| compound | symmetry | method | result |
|---|---|---|---|
| InSb-IV | Cmcm | r2SCAN+rVV10 | N(E) within ~0.4 eV of EF 0.328 states/eV per atom |
| Ga4Al2In2Te3SeS4 | Cm | r2SCAN+D3(BJ) | electron effective mass 0.19 mₑ |